compound & space group & system & method & remark & substitution energy [eV] \\
\hline
HfSnS$_{3}$Se & Imm2 & point defect $\mathrm{Br_{S}}$ (site 1 of 3), 1 in 12 & DFT (r2SCAN) & - & -0.56 \\
Sc$_{5}$Fe$_{2}$Cu & Fmmm & point defect $\mathrm{Ag_{Cu}}$, 1 in 4 & hybrid DFT (HSE06) & - & -0.55 \\
Sc$_{2}$ZrN$_{2}$ & R-3m & point defect $\mathrm{Hf_{Sc}}$, 1 in 14 & hybrid DFT (HSE06) & - & 0.44 \\
Ga$_{2}$Te$_{5}$ & I4/m & point defect $\mathrm{Ir_{Ga}}$, 1 in 8 & PET-OMat-S (machine-learned potential) & - & 1.83 \\
Cs$_{4}$HClBr$_{2}$ & P2/m & point defect $\mathrm{Te_{Br}}$ (site 2 of 2), 1 in 8 & DFT-PBEsol & - & 3.16 \\
LaZn$_{5}$Ga$_{2}$ & Immm & point defect $\mathrm{Ge_{Ga}}$, 1 in 8 & DFT-PBEsol & - & 0.13 \\
Sr$_{3}$Ca$_{2}$Sb$_{3}$ & P6$_{3}$/mcm & point defect $\mathrm{Ba_{Ca}}$, 1 in 8 & MS0 & doubtful: it includes the strain energy of another functional's geometry & -0.03 \\
Pb2SnS2Se & Pm & As substituting for S (site 4 of 4), 1 in 8 & DFT (r2SCAN) & - & 1.42 \\
stannite Cu2ZnGeS4 & I-42m & Sn substituting for Cu, 1 in 10 & DFT-PBEsol & - & 2.26 \\
Ni3Si & Pm-3m & Mg substituting for Ni, 1 in 24 & DFT-PBEsol & - & 1.02 \\
1T-NbS$_{2}$ & P-3m1 & point defect $\mathrm{N_{S}}$, 1 in 18 & rVV10 & - & 0.83 \\
Ti$_{3}$Ir$_{2}$In$_{3}$ & P-62m & point defect $\mathrm{Mo_{Ti}}$, 1 in 9 & hybrid DFT (HSE06) & - & 2.01 \\
Heusler TaCo$_{2}$Al & - & point defect $\mathrm{Sb_{Co}}$, 1 in 16 & MACE-MPA-0 (machine-learned potential) & - & 3.88 \\
ordered chalcopyrite ZnSnP$_{2}$ & - & point defect $\mathrm{Si_{P}}$, 1 in 16 & MACE-MPA-0 (machine-learned potential) & - & 1.22 \\
ZrTi$_{2}$TaN$_{4}$ & P2/m & point defect $\mathrm{F_{N}}$ (next to 2 Ta, 3 Ti and 1 Zr), 1 in 16 & DFT-PBEsol & - & -0.01 \\
Ca$_{4}$PdN$_{2}$ & Cmcm & point defect $\mathrm{Sr_{Ca}}$ (4-fold site), 1 in 16 & PET-OMat-S (machine-learned potential) & - & 0.24 \\